Task: estimate the r²SCAN+rVV10 result for a film of tetragonal TaO2(110) on hexagonal CaAgP(10-10).
Answer: shortest distance across the interface 2.19 Å and interface dipole Δ 1.71 eV

Task: estimate the r²SCAN+rVV10 result for a film of tetragonal TiAl(101) on rhombohedral Ge4As2Te7(0001).
Answer: shortest distance across the interface 2.66 Å and interface dipole Δ 0.0645 eV